compound, space group, system, functional, result
monazite-type strontium selenate(001) surface, -, 6.9 Å thick film, HSE06, computed E_g 5.89 eV
CaCu2GeS4, "I-42m, #121", -, HSE06, ΔE_f -0.88 eV atom⁻¹